Calculated properties

La4AsTe7 [P-4m2], neutral H interstitial, 24-atom cell by r²SCAN → largest shift of a host atom 0.213 Å
Ga5AlAs2Sb4 [Pm], neutral Sb interstitial, 24-atom cell by r²SCAN → largest shift of a host atom 2.136 Å
Ga4AlN2P3, (11-20) film, about 7 Å thick (on the ordered crystal's own axes), with As for the outermost P by HSE06 → electron affinity 3.83 eV
Sr2PdNi3As4 [P-4m2], neutral vacant Ni site (4-fold site), 30-atom cell by r²SCAN → mean outward shift of the defect site's first shell of neighbours 0.170 Å, largest shift of a host atom 0.191 Å
NaLa2FeO6 [R-3], Mn substituting for Fe, 1 in 4 by r²SCAN+rVV10 → substitution energy -0.77 eV
(100)-oriented BaPtPdIn2 surface [P4/nmm], 9.5 Å film by HSE06 (remark: doubtful: the cells may differ in a second way, such as a distortion that only some of them made, so their differences needn't come from the stated change) → work function 3.32 eV
ScPt3Al2 [P63/mmc], neutral vacant Sc site, 48-atom cell, from the pure elements by rMS-RPBEl (remark: doubtful: it includes the strain energy of another functional's geometry) → formation energy 4.57 eV
(001)-oriented CdGa2SnO6 surface [C2/c], 11.1 Å film by HSE06 → computed smallest direct gap 2.410 eV
Cu3AgZn2Si2S8 [C2] by HSE06 → energy of mixing from Cu2ZnSiS4 and Ag2ZnSiS4 in the I-4 structure 16.48 meV/atom
CsMgZn3P3 [Pmm2] by SevenNet-l3i5 (machine-learned potential) → volume 22.7 Å³ per atom
CsLiSeO4 [F-43m], (110) surface, 8.6 Å film by HSE06 → ionization energy 7.74 eV
Lu2Rh5B4 [Fmmm] by PBEsol → density of states within about 0.4 eV of the Fermi level 0.311 states/eV per atom, shear modulus (Hill average) 98.46 GPa, Young's modulus (Hill average) 255.0 GPa, highest zone-centre vibration of the computed cell 796.2 cm⁻¹, Poisson's ratio (Hill average) 0.295, longitudinal speed of sound in a polycrystal 5.660 km/s